| Compound | Symmetry | Method | Average distance from B to its 2 nearest neighbors [Å] |
|---|---|---|---|
| B3CCo4Er4 | Fmmm | PBEsol | 1.856 |